Calculated properties

At the r²SCAN level, Mg substituting for Al in AlN (1/18 substitution) shows a total spin moment per cell of 0.946 Bohr magnetons and a largest single-site spin moment (m_max) of 0.194 Bohr magnetons.
According to PBE, a neutral In interstitial in InAlO3 in P63/mmc (30-atom cell) has a total spin moment per cell of 0.946 Bohr magnetons and a largest single-site spin moment (m_max) of 0.534 Bohr magnetons.